Calculated properties

Within HSE06 on r2SCAN geometries, an O atom (neighbours Ga at 1.84 Å (which has 4 O), Ga at 1.87 Å (3 O), Zn at 1.95 Å (4 O); 2.62 Å from the defect) at an O vacancy holding two H (charge 0; as two H on metals; the missing O was bonded to 2 Ga and 1 Zn; nearest metals Ga at 1.7 Å, Ga at 1.9 Å, Zn at 2.0 Å, Zn at 3.0 Å and Ga at 3.1 Å) in a-GaZnO (Ga:Zn = 2:1) (remark: such values missed their lab check; a learned potential made the glass) is found to have a C_Q (e²qQ/h) of ¹⁷O of 5.31 MHz and an electric-field-gradient (EFG) asymmetry η of 0.70.
The recoil ejection of Br from the surface of HBr/Ge(100) at a coverage of 1.6 HBr per nm² (starting from the clean p(2×2) buckled-dimer surface) (topmost Br, bonded to 1 surface Ge atom, initial velocity along the outward normal, 1.28 nm² supercell, T = 0 K) was studied in HSE06 on r2SCAN geometries (remark: the same calculation in r2SCAN missed its lab check on differences between elements' cohesive energies), where its unrelaxed removal energy of neutral Br (all atoms fixed) equals 3.23 eV.
Be on Ga's site next to Li on Ga's site in β-Ga2O3 [C2/m] (charge 0, spin 1/2, on the Ga site with 4 O at a mean 1.84 Å and the Ga site with 4 O at a mean 1.84 Å, about C1 symmetry, nucleus: O with 1 Be at 1.65 Å and 2 Ga at 1.86 to 2.06 Å, 2.32 Å from the atom with the most spin) was studied in r2SCAN on HSE06 geometries, where its quadrupolar coupling constant χ of oxygen-17 equals 1.70 MHz and its spin density integrated over the atom's Voronoi cell equals 0.333 electrons.
MoBr4 adsorbed on the silicon-terminated (112) face of tetragonal MoSi2 already covered with 8.1 chlorine atoms per square nanometer (cell cross-section 1.24 nm^2) was studied in RPBE//rev-vdW-DF2 (remark: the same calculation in rev-vdW-DF2 missed its lab check on clean surfaces; the surface itself rearranges; it may split as it lands; the layer has a lower arrangement that the search missed; may include a further rebuilding of the surface; it binds differently on the clean surface), where its change in E_ads with respect to the pristine surface (positive = less strongly bound) equals 2.12 eV.